First-principles data

Task: estimate the r²SCAN+rVV10 result for an I atom (bonded to Ta of the surface; one of 2 alike) of reacted SiI4 (split into I2Si (on Ta) and 2 × I (on Ta)) on clean, distorted cubic TaN(100) surface (areal coverage of 0.65 per square nanometer) (remark: the thin slab distorts; the surface is metastable, as it has a lower form; other products may be lower).
Answer: I–Ta(surf) bond length 2.80 Å and height above the topmost non-hydrogen atom of the adsorbate-free surface 2.2 Å